First-principles data

* formation of C2H2* and H* from CH2CH* on the Al/Rh-terminated RhAl(110) slab with Al preadsorbed at an areal density of 15.8 nm⁻², in-plane cell area 1.01 nm²: harmonic transition-state theory on optB88-vdW//rev-vdW-DF2 (remark: the same calculation in rev-vdW-DF2 missed its lab check on clean surfaces' barriers; the surface itself rearranges) 200 °C forward rate constant, log10(k/s⁻¹) 4.3, 300 °C forward rate constant, log10(k/s⁻¹) 5.8, 400 °C forward rate constant, log10(k/s⁻¹) 6.9, log10(k_rev/s⁻¹) at 300 °C, per site at unit coverages 6.0
* Ti(CH3)2* → Ti(CH3)* + CH3* on TiSi2(021) (C49, Si-term., a < c < b): optB88-vdW//rev-vdW-DF2 (remark: the same calculation in rev-vdW-DF2 missed its lab check; a bond is so stretched that an adsorbate may be little more than its pieces) forward barrier Ea,fwd, referenced to the adsorbed reactant 0.01 eV